Computed values

Sr₅AgO₆ [C2/m], neutral native Sr interstitial, 36-site supercell, all Δμ = 0 relative to the elemental phases; GAM (remark: doubtful: it includes the strain energy of another functional's geometry); E_f -1.04 eV
LiLa₂AuO₂Te₂ [P-4m2], neutral La-on-Au antisite defect, 32-site supercell, all Δμ = 0 relative to the elemental phases; MACE-MPA-0 (machine-learned potential); E_f -1.61 eV